First-principles data

| formula | system | theory | remark | calculated doped-minus-undoped band gap difference using the host-like band edges [eV] |
|---|---|---|---|---|
| heavily germanium-doped BAs (F-43m, 2.3×10²¹ dopant atoms/cm³ on 6.25% of the boron sites) | periodic array of neutral dopants, at the undoped r2SCAN lattice, no spin-orbit coupling | r2SCAN | the same calculation in HSE06 missed its lab check | -0.148 |
| tantalum-doped R3m InGaZnO4 with a dopant concentration of 1.4×10²¹ cm⁻³ (11.1% of the gallium sites) | crystal with Ga and Zn in separate layers, periodic array of neutral dopants, at the undoped r2SCAN lattice, site symmetry m, no spin-orbit coupling | TASK on r²SCAN geometries | the same calculation in HSE06 missed its lab check; another form is close in energy, and other methods may prefer it | 0.023 |
| cubic SrTiO3 (Pm-3m) with W on 12.5% of the Ti sites (2.1×10²¹ cm⁻³) | periodic array of neutral dopants, at the undoped r2SCAN lattice, no spin-orbit coupling | LAK on r²SCAN geometries | the same calculation in HSE06 missed its lab check | 0.064 |
| ZnTe (F-43m) with Br on 6.25% of the Te sites (1.1×10²¹ cm⁻³) | periodic array of neutral dopants, at the undoped r2SCAN+rVV10 lattice, no spin-orbit coupling | LAK on r²SCAN geometries | the same calculation in HSE06 missed its lab check | -0.186 |
| AlSb (F-43m) with Zn replacing 3.12% of the Al atoms (5.4×10²⁰ cm⁻³) | periodic array of neutral dopants, at the undoped r2SCAN+rVV10 lattice, no spin-orbit coupling | TASK on r²SCAN geometries | the same calculation in HSE06 missed its lab check | -0.045 |
| heavily selenium-doped BP (F-43m, 2.7×10²¹ dopant atoms/cm³ on 6.25% of the phosphorus sites) | periodic array of neutral dopants, at the undoped r2SCAN lattice, no spin-orbit coupling | HSE06 on r²SCAN geometries | this method missed its lab check | -0.072 |
| diamond (Fd-3m) with 3.12% of the C atoms replaced by Bi (5.5×10²¹ cm⁻³) | periodic array of neutral dopants, at the undoped r2SCAN lattice, no spin-orbit coupling | HSE06 on r²SCAN geometries | this method missed its lab check; dopant states pin the Fermi level, so the carrier count is an estimate | -0.890 |
| InSb (F-43m) with Si replacing 3.12% of the Sb atoms (4.5×10²⁰ cm⁻³) | periodic array of neutral dopants, at the undoped r2SCAN+rVV10 lattice, no spin-orbit coupling | TASK on r²SCAN geometries | the same calculation in HSE06 missed its lab check | 0.010 |
| AlSb (F-43m) with Te replacing 1.56% of the Sb atoms (2.7×10²⁰ cm⁻³) | periodic array of neutral dopants, at the undoped r2SCAN+rVV10 lattice, no spin-orbit coupling | TASK on r²SCAN geometries | the same calculation in HSE06 missed its lab check | -0.026 |
| Si3Ge (P-4m2) with Ga on 0.521% of the Si sites (1.9×10²⁰ cm⁻³) | ordered alloy, periodic array of neutral dopants, site beside 2 Si and 2 Ge, at the undoped r2SCAN lattice, site symmetry mm2, no spin-orbit coupling | LAK on r²SCAN geometries | the same calculation in HSE06 missed its lab check; another form is close in energy, and other methods may prefer it | -0.039 |
| AlAs (F-43m) with Zn on 3.12% of the Al sites (6.8×10²⁰ cm⁻³) | periodic array of neutral dopants, at the undoped r2SCAN lattice, no spin-orbit coupling | HSE06 on r²SCAN geometries | this method missed its lab check | -0.063 |
| Sb_Mg-doped MgZnO2 (Pmc21) at 6.25% site fraction, 1.3×10²¹ Sb/cm³ | ordered alloy, periodic array of neutral dopants, at the undoped r2SCAN lattice, site symmetry m, no spin-orbit coupling | LAK on r²SCAN geometries | the same calculation in HSE06 missed its lab check; another form is close in energy, and other methods may prefer it | 0.334 |
| Ia-3 In2O3 containing 1.9×10²¹ Se atoms/cm³ in place of 6.25% of the In atoms | periodic array of neutral dopants, site beside 6 O, at the undoped r2SCAN lattice, site symmetry 1, no spin-orbit coupling | LAK on r²SCAN geometries | the same calculation in HSE06 missed its lab check; another form is close in energy, and other methods may prefer it | 0.376 |
| C-doped InAlP2 (P-4m2, 6.25% of In sites substituted, 6.8×10²⁰ cm⁻³) | ordered alloy, periodic array of neutral dopants, at the undoped r2SCAN lattice, site symmetry m, no spin-orbit coupling | r2SCAN | not checked against measurements; another form is close in energy, and other methods may prefer it; other states lie between the host-like edges | 0.053 |
| Nb:MgZnO2 (Pmc2₁) at [Nb] = 6.6×10²⁰ cm⁻³, i.e. 3.12% of the Zn sites | ordered alloy, periodic array of neutral dopants, at the undoped r2SCAN lattice, no spin-orbit coupling | r2SCAN | the same calculation in HSE06 missed its lab check | -0.002 |
| 2H-WS2:Se (P63/mmc, 6.25% S-site substitution, [Se] = 2.3×10²¹ cm⁻³) | bulk layered crystal, periodic array of neutral dopants, at the undoped r2SCAN+rVV10 lattice, no spin-orbit coupling | r²SCAN on r²SCAN+rVV10 geometries | the same calculation in HSE06 missed its lab check | -0.026 |
| BAs (F-43m) with Ge replacing 1.56% of the As atoms (5.7×10²⁰ cm⁻³) | periodic array of neutral dopants, at the undoped r2SCAN lattice, no spin-orbit coupling | LAK on r²SCAN geometries | the same calculation in HSE06 missed its lab check | -0.056 |
| ZnO (P63mc) with Mo on 1.39% of the Zn sites (5.9×10²⁰ cm⁻³) | periodic array of neutral dopants, at the undoped r2SCAN lattice, site symmetry 3m, no spin-orbit coupling | r2SCAN | the same calculation in HSE06 missed its lab check | -0.017 |